Simulation summary

With PBEsol on HSE06 geometries, we obtain for interstitial H (charge +1; 3.9 Å into the Al0.25Ga0.75N from the interface at the metal face (0001) of Al0.25Ga0.75N; nearest its centre are H at 0.0 Å, N at 1.0 Å and Ga at 2.0 Å) in a stack of Si$_3$N$_4$/Al$_{0.25}$Ga$_{0.75}$N (polar faces) (remark: atoms' shifts narrowly missed their lab check; one small model of the interface) an initial-state N 1s binding energy shift due to the defect, for a single atom 2.7 Å from the defect centre of 0.42 eV, an initial-state N 1s binding energy shift due to the defect, for a single atom 2.8 Å from the defect centre of 0.72 eV, an initial-state Ga 2p binding energy shift due to the defect, for a single atom 3.0 Å from the defect centre of 0.42 eV, an initial-state N 1s binding energy shift due to the defect, for a single atom 3.1 Å from the defect centre of 0.38 eV, an initial-state N 1s binding energy shift due to the defect, for a single atom 3.2 Å from the defect centre of 0.71 eV and an initial-state Ga 2p binding energy shift due to the defect, for a single atom 3.2 Å from the defect centre of 0.41 eV.